orthorhombic Hf2VCN2 [Imm2], -4.5% (010) biaxial strain by DFT-r2SCAN (remark: not the ground state; doubtful) → distance from Hf to its farthest first-shell neighbor 2.280 Å, strain perpendicular to the (010) plane 2.244 %